First-principles data

cubic SrTiO3 in Pm-3m (-4.5% biaxial strain in the (001) plane) was studied in DFT-PBE, where its calculated VBM–CBM gap equals 1.75 eV. Experiment gives unstrained SrTiO3 (Pm-3m) a band gap of 3.2 eV (bulk).